First-principles data

adsorbate-free Cu(111), W atom (in C4O4W; bonded to 4 C, and to 4 Cu of the surface) of the adsorbed product of the step W(CO)5* → W(CO)4* + CO* (earlier: W(CO)6 dissociates at its bond to CO), 1.14 nm⁻² coverage by r2SCAN+rVV10 (remark: the product may have lower forms) → shortest bond length W-C 1.96 Å, longest bond length W-C 2.05 Å, shortest bond length W-Cu (to the surface) 2.52 Å, longest bond length W-Cu (to the surface) 2.92 Å, height above the adsorbate-free surface's top heavy atom 2.1 Å